The (10-11) surface of Sn3As2Se6 (space group P-3) (ending in Se over SnAs) was studied in r2SCAN+rVV10, where its tensile surface stress averaged over directions equals -0.1 N/m.
Within r2SCAN meta-GGA, the (110) surface of Ag2Ga2Se3S (space group C2) (ending in Ag over Se, from the bulk band edges) is found to have an ionization energy of 5.6 eV.
Within HSE06 hybrid DFT, a vacancy–C defect pair (VN–CN) in beta-Si3N4 is found to have a binding energy (positive if they attract) (C_N(+1) + v_N(+1) → C_N–v_N(+2)) of 0.25 eV, a binding energy (positive if they attract) (C_N(-1) + v_N(+1) → C_N–v_N(0)) of 1.23 eV, a binding energy (positive if they attract) (C_N(-1) + v_N(0) → C_N–v_N(-1)) of 0.56 eV, a binding energy (positive if they attract) (C_N(-1) + v_N(-1) → C_N–v_N(-2)) of -0.20 eV and a binding energy (positive if they attract) (C_N(-1) + v_N(-2) → C_N–v_N(-3)) of -0.77 eV.
Within r2SCAN with HSE06 band edges, N on the Bi site (NBi) in Zr2Pt2GaBi (space group I-42d) is found to have a unpaired electrons (charge 0) of 0.00, a unpaired electrons (charge -1) of 1, a unpaired electrons (charge -2) of 0.00 and a unpaired electrons (charge -3) of 1.
Within r2SCAN with HSE06 band edges, interstitial H (H_i) in CsLiCN2 (space group P2/c) (in the growth that favours it most) is found to have a formation energy with Fermi level at valence band top (charge +1) of -0.26 eV, a formation energy with Fermi level at valence band top (charge 0) of 2.78 eV and a formation energy with Fermi level at valence band top (charge -1) of 4.20 eV.
Within r2SCAN+rVV10, SnSb2Te4 (space group R-3m) is found to have an exfoliation energy of 19.4 meV/Å², an exfoliation energy of 45 meV/atom and a layer ionisation energy of 4.94 eV.
Within r2SCAN with HSE06 band edges, N on S's site in AgMg2GaS4 (space group I-42m) (in the growth that favours it most) (remark: further charges may be stable) is found to have a formation energy with Fermi level in mid gap of 2.72 eV.
Be migration by the vacancy mechanism in YOF (space group R-3m) (rhombohedral, on Y's site, paired with a vacancy of Y, charge -4) was studied in r2SCAN meta-GGA (remark: The guest and the vacancy have formal charges of one sign, so they may repel, and be kept together only by the definition; The lowest form's or the saddle's largest moves, in the smaller cell and then in HSE06, add up to over 0.8 Å, so HSE06's value is less sure), where its migration barrier (within the (0 0 1) plane) equals 2.43 eV and its upper bound on the migration barrier (in all three dimensions) equals 3.21 eV.
Within r2SCAN meta-GGA, the (1 0 1) facet of chalcopyrite-type BeSiP2 (terminated by a half layer of P, with Be beneath, from the bulk band edges) is found to have an electron affinity of 3.8 eV.
Within r2SCAN meta-GGA, the (110) surface of Hf4N (space group Pm-3m) (ending in half a plane of Hf2N over 2 Hf) is found to have a surface energy of 2.3 J/m2.
Within r2SCAN+U, the (131) surface of YWO4 (space group Cmmm) (ending in O over YWO2) is found to have an outer atoms move out from slab middle (O) of 0.27 Å.
The (0 0 1) facet of SrCuO2(O2) (space group P-1) (O-terminated, with O and SrO beneath) was studied in r2SCAN meta-GGA, where its tensile surface stress averaged over directions equals 0.4 N/m.
O vacancy in Sr2YTaO6 (space group P21/c) (site 4e at 0.18 0.02 0.27) was studied in r2SCAN with HSE06 band edges (remark: further charges may be stable), where its zero phonon line (hole capture at charge +1) equals 3.50 eV, its relaxation energy (hole capture at charge +1) equals 1.13 eV, its mean phonon energy (hole capture at charge +1) equals 51 meV, its lower bound on the Huang Rhys factor (hole capture at charge +1) equals 22.3, its classical barrier to nonradiative capture (hole capture at charge +1) equals 1.25 eV and its emission peak if radiative (hole capture at charge +1) equals 2.38 eV.
Ge on the C site (GeC) in 4H-SiC (site 2b at 1/3 2/3 0.44, in the growth that favours it most) was studied in r2SCAN with HSE06 band edges (remark: further charges may be stable), where its formation energy with Fermi level in mid gap equals 4.23 eV.
Ca3Si2O7 (space group P21/c) was studied in r2SCAN meta-GGA, where its nearest neighbours (Si–O) equals 1.61 Å and its nearest neighbours (Ca–O) equals 2.27 Å.
Within DD-RSH-CAM, K on the Ba site (KBa) in Ba2NH (space group R-3m) (remark: further charges may be stable) is found to have a transition level above valence band (+3/+2) of 0.74 eV, a transition level below conduction band (+3/+2) of 1.68 eV, a transition level above valence band (+2/-1) of 1.56 eV and a transition level below conduction band (+2/-1) of 0.85 eV.
The (1 3 1) facet of ScZr5N6 (space group C2/m) (ScZr5N6-terminated, with ScZr5N6 beneath) was studied in r2SCAN meta-GGA, where its work function equals 2.0 eV.
Within HSE06 hybrid DFT, the (10-14) facet of GaAl(BO3)2 (space group R-3) (terminated by 2 O, with GaAlB2O2 beneath, from the bulk band edges) is found to have an ionization energy of 9.3 eV.
Within r2SCAN meta-GGA, the (1 0 1) facet of Nb3Si (space group I-4) (Nb-terminated, with Nb and Si beneath) is found to have a work function of 3.8 eV.
Within HSE06 hybrid DFT, He hopping between interstitial positions in α-quartz GeO2 (q=0) (remark: this method missed its lab check) is found to have a migration barrier (along [0 0 1]) of 0.15 eV.
The As_Cd–Cd_As double antisite in CdAs2 (space group I4122) (charge: 0) was studied in r2SCAN+rVV10, where its energy to exchange two nearby atoms equals 2.37 eV.
Within HSE06 hybrid DFT, S on Br's site in IrTe6Br3 (space group R-3c) (remark: further charges may be stable) is found to have a transition level above valence band (+1/0) of 0.05 eV, a transition level below conduction band (+1/0) of 1.61 eV, a transition level above valence band (0/-1) of 0.52 eV and a transition level below conduction band (0/-1) of 1.15 eV.
Within r2SCAN with HSE06 band edges, Cl on the O site (ClO) in Na14Cd2O9 (space group P-3) (site 1a at 0 0 0) is found to have a transition level above valence band (+1/0) of 2.79 eV and a transition level below conduction band (+1/0) of 0.09 eV.
Ba3ZnIn (space group Cmcm) was studied in r2SCAN+rVV10, where its layer spacing in the crystal equals 11.66 Å and its shortest contact between layers equals 4.70 Å.
The (0 0 1) facet of La2NiGa12 (space group P4/nbm) (terminated by 2 Ga, with Ga beneath) was studied in r2SCAN meta-GGA, where its work function equals 4.6 eV.
The (1 0 0) facet of Mg2CrIr5B2 (space group P4/mbm) (Mg-terminated, with Ir beneath) was studied in r2SCAN meta-GGA, where its work function equals 4.5 eV.
A random alloy of In0.875Rh0.125N (space group P63mc) was studied in r2SCAN meta-GGA, where its formation energy equals 0.1 eV/atom.
Within r2SCAN+rVV10, CuAuBr2Cl2 (space group C2/c) is found to have a layer ionisation energy of 6.30 eV, a layer electron affinity of 5.85 eV, a layer thickness between outermost nuclei of 2.87 Å, a layer spacing in the crystal of 5.98 Å and a shortest contact between layers of 3.59 Å.
An I monovacancy (VI) in cubic antiperovskite K3OI (in the growth that favours it most) was studied in r2SCAN+rVV10 with HSE06 band edges, where its formation energy with Fermi level at valence band top (charge +1) equals -0.62 eV, its formation energy with Fermi level at valence band top (charge 0) equals 0.43 eV and its formation energy with Fermi level at valence band top (charge -1) equals 2.55 eV.
Li vacancy in Li3NbO4 (space group I-43m) was studied in r2SCAN with HSE06 band edges, where its zero phonon line (electron capture at charge 0) equals 4.34 eV, its relaxation energy (electron capture at charge 0) equals 1.59 eV, its mean phonon energy (electron capture at charge 0) equals 61 meV, its lower bound on the Huang Rhys factor (electron capture at charge 0) equals 26.2, its classical barrier to nonradiative capture (electron capture at charge 0) equals 1.19 eV and its emission peak if radiative (electron capture at charge 0) equals 2.75 eV.
Within r2SCAN meta-GGA, the (0 0 1) facet of PbZrO3 (space group I4/mcm) (ZrO2-terminated, with PbO beneath, from the bulk band edges) is found to have an electron affinity of 2.4 eV.
A neutral Y monovacancy (VY) in beta-Y5Mg24 (site 8c at 0.19 0.19 0.19, Y-rich) was studied in r2SCAN meta-GGA, where its unrelaxed formation energy equals 1.91 eV.